[B3LYP-D4/C-PCM] reaction of the OH⁻ anion with Si(NH2)3–N(CH3)SiH3 (model compound for SiCN) that cleaves the Si–N linkage in water, 3 further explicit waters, etchant at 1 mol/L, associative path (remark: this method missed its lab check; ωB97M-V's Si-N barriers are far below those from measured etch rates): free energy rise between the two structures that determine the ωB97M-V barrier (25 °C) = 76.5 kJ mol⁻¹
[transition-state theory on optB88-vdW//r²SCAN+rVV10] amorphous SiO2 surface bearing 4.1 OH groups per nm², tricarbonyl(trimethylenemethane)ruthenium adsorbed on a full inhibitor layer of trimethoxy(phenyl)silane (bound by SiPh(OMe)3 + H* → SiC8H11O2* + CH4O; 2.1 per nm²), less one molecule per cell,, 1.45 nm² cell (remark: not checked against measurements; one patch of a glass that a learned potential made; the reference layer relaxed to a lower form; the slab has a lower form; with estimated vibrations): activation energy for molecular desorption from the Arrhenius equation at 250 °C = 0.88 eV, log10 of the rate coefficient for molecular desorption in s⁻¹ at 150 °C = 7.1, log10 of the rate coefficient for molecular desorption in s⁻¹ at 250 °C = 9.1, log10 of the rate coefficient for molecular desorption in s⁻¹ at 350 °C = 10.4
[r²SCAN+rVV10] wurtzite-phase Al0.75Sc0.25N (0001) layer between two grounded C-terminated TaC (111) contacts, 8 cation planes thick, ordered alloy with zigzag chains of the rarer cation, rock-salt TaC strained to fit the film, abrupt single-domain model, at the interface that the polarization points away from (remark: not checked against measurements): N_contacts/A for Sc(film)–Ta(electrode) = 8.4 per nm², closest Sc(film)···Ta(electrode) contact = 3.21 Å, mean interfacial bond length between film Sc and electrode Ta = 3.22 Å
[ωB97M-V/SMD//B3LYP-D4 with no outer waters] aqueous conversion of [RuF(OH)5]²⁻ (octahedral, triplet) to [RuF(OH)5]²⁻ (octahedral, singlet) (remark: not checked against measurements; a species may have a lower form): standard Gibbs energy change (ΔG°, 25 °C) = 65.1 kJ mol⁻¹
[HSE06 at r²SCAN's lattice] beta-Ga2O3 [C2/m], Ge_{Ga}-H_{i} associate, charge 0, at a 4-fold site of Ga, C1 symmetry, local vibrational mode: the highest of 3, mainly a stretch of Ge-H: wave number within the harmonic approximation = 2000 cm^-1
[harmonic transition-state theory on optB88-vdW//rev-vdW-DF2] RuO4* → RuO3* + O* on the Al-terminated RuAl(100) surface (remark: the same calculation in rev-vdW-DF2 missed its lab check on barriers; the barrier may be too low, as DFT didn't follow the whole path): log10 of the site-normalized backward rate constant in s⁻¹ at unit coverages, 300 °C = 5.0, log10 of the reactive sticking coefficient at 300 °C = 0.0
[scalar-relativistic r²SCAN] neutral Pd atom interacting with a neutral I atom in vacuum, lowest electronic state found: ΔE from the lowest to the next-lowest electronic configuration found at R = 1.3 Å = 0.22 eV, ΔE from the lowest to the next-lowest electronic configuration found at R = 1.4 Å = 0.43 eV, ΔE from the lowest to the next-lowest electronic configuration found at R = 1.5 Å = 0.76 eV, ΔE from the lowest to the next-lowest electronic configuration found at R = 1.6 Å = 0.87 eV, ΔE from the lowest to the next-lowest electronic configuration found at R = 1.8 Å = 0.70 eV, ΔE from the lowest to the next-lowest electronic configuration found at R = 2 Å = 0.40 eV
[GGA-PBEsol] wurtzite GaN with 8.33% Ca and 8.33% Zr on the cation sublattice, stress-free, one quasi-random Ga40Ca4Zr4N48 cell (remark: not checked against measurements): static dielectric tensor component ε11 = ε22 at constant strain (3 ∥ c) = 11.22, static dielectric constant along c at fixed strain = 13.44
[r²SCAN] missing O atom with 2 F atoms added, near the boundary of amorphous HfO2 on amorphous In2O3, 5.4 Å into the amorphous HfO2 from interface 1 (remark: one site in one model; a nearby site is lower; a lower state of another sort isn't counted; a lower structure may be missing; not checked against measurements): total binding energy with respect to 2 isolated F atoms (positive = stable), Fermi level at the a-In2O3 valence band edge = 7.22 eV, −ΔE for the capture of 2 free F atoms, EF at midgap of a-In2O3 = 8.34 eV, binding energy of 2 F relative to free atoms (positive = bound), with the Fermi level at the conduction band minimum of amorphous In2O3 = 9.47 eV
[r²SCAN on r²SCAN+rVV10 geometries] clean p(2×2)-reconstructed Si0.5Ge0.5(100) surface with asymmetric dimers, C atom (bonded to 2 C and O) of intact adsorbed hexafluoroacetylacetone (enol), coverage 0.82 per nm² (remark: one random arrangement of the alloy; less sure, as electrons probably drifted into a level that the hole pulls down): atoms-in-molecules (AIM) charge on C with the core vacancy present and its charge counted = -0.53 e, screening electrons gained by the adsorbate with the core hole (Bader count, which overstates charge transfer) = 0.33
[transition-state theory on optB88-vdW//r²SCAN+rVV10] bare Mo(110) surface, reaction MoO2(acac)2 → MoO(acac)2* + O* (MoO2(acac)2 = bis(acetylacetonato)dioxomolybdenum) at a full inhibitor layer of aniline (bound by aniline → C6H6N* + ½ H2; 2.6 per nm²), 1.54 nm² cell, gas at 10 Pa (remark: not checked against measurements; from a constrained structure, not a true saddle; with estimated vibrations): Arrhenius activation energy at 250 °C, relative to the adsorbed state = 0.91 eV, log10 of the rate constant from the adsorbed state in s⁻¹ at 250 °C = 0.7, log10 of the reverse rate constant in s⁻¹ at 250 °C = -1.1, log10 of the forward rate per site in s⁻¹ at 250 °C, ignoring the reverse reaction = -2.0
[DD-RSH-CAM] ordered Ge0.25Si0.75 [P-4m2], point defect Ba_{Ge}, an ordered alloy (remark: a charge may not be stable; a further charge may be stable; this method missed its lab check): lower end of the stable charge-state range = -2 e
[PBEsol ΔSCF on r²SCAN+rVV10 geometries] hydroxylated α-Al2O3 (0001) facet with bridge-bonded OH at a surface concentration of 15.3/nm², Al atom (in CH4AlO; bonded to O and C, and to 2 O of the surface) of the adsorbed product of the step O-AlMe2* + H2O → O-AlMe(OH)* + CH4 (earlier: AlMe3 monomer binds at O-H and loses Me as CH4), coverage 0.73 per nm² (remark: its lab check passed, but had no case like this; the product may have lower forms): Al 2p3/2 core-level shift with respect to the substrate line = -0.10 eV
[transition-state theory on rev-vdW-DF2 on r²SCAN+rVV10 geometries] organosilicate glass (SiCOH) with 25% of its bridges as Si-CH2-Si (Si32C16O48H32 model), one NH3 molecule (remark: not checked against measurements; the glass is a bond-switching model; may hold only below about 10^4 Pa; uncertain by an order of magnitude or more; a real film may be far more permeable; in some cells a lower path may be missing, or the top is approximate, as no saddle converged, or what the saddle joins is unconfirmed): log10 of the permeability coefficient in mol/(m·s·Pa) at infinite dilution and 25 °C, median over 5 simulation cells = -23.9
[PBEsol ΔSCF on r²SCAN+rVV10 geometries] gaseous bis(tert-butyl)tellurium (Te(tBu)2), C atom (bonded to 3 C and Te; one of 2 alike), isolated molecule (remark: its lab check passed, but lacked some of these elements): C 1s core-electron binding energy (CEBE) relative to vacuum after calibration to a single measured line = 290.68 eV, C 1s binding energy shift relative to C bonded to 4 H in gas-phase CH4 = -0.16 eV
[r²SCAN-D4//PBE0-D3(BJ)] gas-phase reaction In(acac) + H2O → In(OH) + Hacac, acac: acetylacetonato (remark: not checked against measurements): ΔH(298 K) of reaction = 71.5 kJ mol⁻¹
[r²SCAN+rVV10] polar Pca2₁ phase of ZrO2 with 12.5 cat.% Lu and 12.5 cat.% Ta, stress-free, one quasi-random Zr24Lu4Ta4O64 cell, lowest unconstrained path found for polarization reversal in 32 formula units: average volume per cation in the transition-state structure = 34.09 Å³, calculated VBM–CBM gap (at the transition state) = 4.13 eV
[HSE] anatase TiO2 [I41/amd], Al on Ti's site, charge 0, spin 1/2, about Cs symmetry, nucleus: O with 3 Ti at 1.92 to 2.00 Å, 2.72 Å from the atom with the most spin, mean of 2 alike (remark: a lower, rearranged state exists): p contribution to the site's PAW-sphere spin magnetisation = 0.033 electrons
[r²SCAN] Rh [Fm-3m], free-standing 1.1 nm thick (111) film, 5 atomic layers, with 8 N atoms/nm² adsorbed in an ordered layer on the top face (remark: this method missed its lab check on elements' work functions; magnetic here, unlike the bulk, perhaps spuriously; the adsorbed layer is unstable against desorbing as molecules): (Φ_top + Φ_bottom)/2 = 5.60 eV
[ωB97M-V//ωB97X-D3(BJ)] gaseous TaClBr⁻, triplet, anion of: bromochlorotantalum (remark: the singlet is spin-contaminated, so the true gap is probably about twice this; a ground state's spin is unsure): ΔE_elec(singlet − triplet) = 0.32 eV
[optB88-vdW//r²SCAN+rVV10] bare WC(0001), ending in W, reaction SiMe3(NMe2) → C5H14NSi* + H* (by C-H scission; SiMe3(NMe2) = (dimethylamino)trimethylsilane), 0.88 nm² cell (remark: r2SCAN+rVV10 missed its lab check on barriers): transition-state energy relative to the separated reactants = -0.79 eV
[r²SCAN+rVV10] P42/nmc-phase ZrO2 whose cation sites are 6.25% Gd and whose O sites are 1.56% vacant, the vacancies compensating the dopant, clamped to the polar phase's (111) plane at +1% biaxial strain, in its own lowest orientation, one quasi-random Zr30Gd2O63 cell (remark: not checked against measurements): mean optical dielectric constant = 5.02
[RPBE//r²SCAN+rVV10] initially bare Cu(110), after adsorbing 1.4 I per nm², reaction HI(g) → I(surface) + 1/2 H2(g), 0.72 nm² cell (remark: r2SCAN+rVV10 missed its lab check): average reaction energy from zero to this coverage = -1.34 eV
[scalar-relativistic MP2] neutral Co atom interacting with a neutral Re atom in vacuum, lowest electronic state found, relative to the separate atoms (remark: not checked against measurements; lacks spin-orbit coupling, which matters here; less sure, as one determinant describes the pair poorly; far from CCSD(T), as second order isn't enough): potential energy of interaction with the atoms 1.6 Å apart = 1.000 eV